DFT results

Crystal; Space group; Functional; Result
Hg3Ta2F12; C2/m; HSE06; "calculated Eg^dir 3.94 eV; calculated E_gap with SO coupling 3.90 eV; density 4.61 g cm⁻³; formation energy with respect to competing phases 9 meV/atom"
La2Re2I; P63/mmc; r2SCAN+rVV10; formation energy from the elements -0.57 eV/atom
LiN3; C2/m; r2SCAN; clamped-ion permittivity ε∞ computed with the r2SCAN functional 2.81
Tl3NbO4; P-3; DD-r2SCANH with spin-orbit coupling; calculated energy gap 4.19 eV